DFT results

crystal, system, method, remark, result
pristine (111) facet of Cu, "ordered monolayer of the phosphonic acid C18H39O3P (R-PO(OH)2 → RPO3H* + ½ H2, R = octadecyl), molecular coverage 5.21 nm⁻², 2 per periodic cell", optB88-vdW on rev-vdW-DF2 geometries, this kind of calculation missed its lab check; such changes were mostly too negative; noisy by about 0.05 eV, change in work function on coating -1.02 eV
pristine (110) facet of Mo, "ordered monolayer of the thiol C11H22S (R-SH → RS* + ½ H2, R = undec-10-enyl), molecular coverage 4.09 nm⁻², 2 per periodic cell", rev-vdW-DF2, this kind of calculation missed its lab check; such changes were mostly too negative, change in work function on coating -1.68 eV
unmodified HfO2(001) in the monoclinic phase, "ordered monolayer of the phosphonic acid C2H7O3P (R-PO(OH)2 → RPO3H* + H*, R = ethyl, H* on a surface anion), molecular coverage 2.53 nm⁻², 2 per periodic cell", r²SCAN+rVV10 on rev-vdW-DF2 geometries, "this kind of calculation missed its lab check; such changes were mostly too negative; protons moved, so the layer isn't quite the equation's product; includes a rearrangement of the surface", "change in work function on coating (the step in the vacuum level, with no band bending) -2.21 eV"
2×1 reconstruction of Si(100) with one H at each end of every dimer, "ordered monolayer of the alkene C8H3F5 (Si-H* + R-CH=CH2 → Si-CH2CH2R*, R = pentafluorophenyl), molecular coverage 3.38 nm⁻², 2 per periodic cell", rev-vdW-DF2, this kind of calculation missed its lab check; such changes were mostly too negative, "change in work function on coating (the step in the vacuum level, with no band bending) 0.87 eV"